First-principles data

The etch step *AlCl2 + HCl(g) → *AlCl2-Cl + H (on 1 Cl) (HCl splitting its H-Cl bond; once the site has reacted with 2 HCl) on α-Al2O3 (1-102) surface without adsorbates (cell area 1.22 nm²) was studied in r2SCAN+rVV10 (remark: not checked against measurements; a lower path may exist; other bonds change too; the product isn't quite the equation's), where its E_a,rev equals 0.38 eV.
Within HISS, a Si dangling bond (backed by two Si and one O) near the interface of SiO2 on Si(001) (1.2 Å into the Si from interface 1, total charge 0, reaction: Si-H → bare Si + H on a nearby anion) (remark: one path at one site in one model; the products have a lower arrangement; the same calculation in HSE06 missed its lab check) is found to have an E_a,rev of 0.52 eV and a ΔE = E_final − E_initial of 2.90 eV.
Within DFT-HSE06, a near-interface Ga dangling bond backed by three N, SiO2 on the polar faces of Al0.25Ga0.75N (0.6 Å into the Al0.25Ga0.75N from interface 1, the metal face, (0001), of Al0.25Ga0.75N against SiO2, total charge 0, reaction: among the atoms of Ga-H + HCl, a step that breaks Ga-O, Ga-H and Cl-H and forms Al-Cl and H-H) (remark: one path at one site in one model; a more direct path may be much lower; an end point may not be fully relaxed; may include a change elsewhere in the stack; more than one step, with one saddle converged; the path dips below its end; not checked against measurements) is found to have an E_a,rev of 1.42 eV.
The reaction N-Si(SiCl3)Cl2* + NH2 → N-Si(SiCl3)Cl(NH2)* + Cl (ligand's substitution by a radical; following N-H* + Si2Cl6 → N-Si(SiCl3)Cl2* + HCl; the grafted Si is bonded to one NH of the surface; SiCl3 = trichlorosilyl) on NH2/NH-terminated β-Si3N4(0001) (6.0 and 6.0 nm⁻², respectively) (cell area 1.50 nm²) was studied in HSE06-D3(BJ)//r2SCAN+rVV10 (remark: not checked against measurements; a barrierless path may exist; a state is metallic, and so sensitive to the k-mesh; its electronic state is in doubt), where its reverse barrier height measured from the adsorbed product state equals 1.00 eV and its overall ΔE‡ including the desorption step (greatest rise from any state to any that follows it) equals 0.80 eV.
Within rev-vdW-DF2//r2SCAN+rVV10, the reaction O-H* + SiMe3(NMe2) → O-SiMe3* + HNMe2 (first ligand exchange) on α-SiO2(10-10) quartz with 7.6 vicinal Si–OH per nm² (1.31 nm² supercell) (remark: r2SCAN+rVV10 missed its lab check on barriers; a barrierless path may exist; a higher saddle may lie on the way; a lower path may exist; other bonds change too; the saddle covers only a later part of the step; the saddle covers only part of the step) is found to have a reverse reaction barrier relative to the adsorbed product state of 1.73 eV.
Within HSE06-D3(BJ)//r2SCAN+rVV10, the etch step (*NH)2(*O)Si(OH) + HF(g) → (*NH)2SiF(OH) + *OH (HF breaking the Si-O back bond) on Si2N2O (amorphous, surface groups per nm²: 1.7 NH2, 3.4 OH, 3.4 NH) (at the Si atom initially bonded to two O (1.62, 1.66 Å) and two N (1.70, 1.73 Å), 1.66 Å bond cleaved, 1.18 nm² surface cell) (remark: r2SCAN+rVV10 missed its lab check on barriers; a higher saddle may lie on the way; its edge-sharing tetrahedra may be unusually reactive; one patch of a glass that a learned potential made; one site of one small amorphous model; the product has a lower form; the surface is metastable, as it has a lower form) is found to have an E_a,rev of 1.47 eV.
Within DFT-HSE06, an O vacancy near the interface of amorphous SiO2 on β-Ga2O3(-201) (1.7 Å into the β-Ga2O3 from interface 1, total charge +2, reaction: H in the O vacancy + H on a nearby anion → the vacancy + H2) (remark: one path at one site in one model; not checked against measurements) is found to have an E_a,rev of 0.63 eV.
Within r2SCAN+rVV10, the etch step (*Ge)GeBr3 + F(g) → *Ge• + GeBr3F(g) (F• breaking the last Ge-Ge back bond; once the site has reacted with 2 Br2) on dimer-reconstructed Ge(100)-(2×1) surface with each dimer atom capped by one Br (1.28 nm² supercell) (remark: this method missed its lab check on barriers; includes the strain of a crowded layer; other bonds change too; semilocal DFT tends to lower or remove radicals' barriers) is found to have an activation energy of the reverse reaction, measured from the adsorbed products of 4.76 eV and an E_a,overall (largest rise from any state to a later one, incl. desorption) of 0.41 eV.
a near-interfacial O vacancy in the am-Al2O3/SnO(001) heterostructure (2.7 Å into the amorphous Al2O3 from interface 1, total charge +1, reaction: H in the O vacancy → the vacancy + H on a nearby anion) was studied in r2SCAN+rVV10 (remark: one path at one site in one model; the end is hardly a minimum; the products have a lower arrangement; not checked against measurements), where its E_a,rev equals 0.02 eV and its ΔE = E_final − E_initial equals 2.25 eV.
Within HISS, the Ga2In≡As• dangling-bond center near the Al2O3/In0.5Ga0.5As(110) interface (1.0 Å into the In0.5Ga0.5As from interface 1, the upper (110) face of In0.5Ga0.5As against Al2O3, total charge 0, reaction: among the atoms of As• + HF, a step that breaks As-H and forms As-H) (remark: one path at one site in one model; a more direct path may be much lower; not checked against measurements) is found to have an E_a,rev of 2.42 eV.
The reaction OH* + H* → H2O(g) (recombinative desorption) at an adatom and the nearest rest atom (N-H and Al-OH) on AlN(0001)-2x2 (N adatoms, otherwise H-covered) (1.00 nm² supercell) was studied in RPBE//r2SCAN+rVV10 (remark: r2SCAN+rVV10 missed its lab check on barriers; other bonds change too; the saddle may be that of another motion), where its reverse reaction barrier relative to the adsorbed product state equals 1.11 eV and its E_a,overall incl. desorption (largest energy increase from any state to a later one) equals 3.64 eV.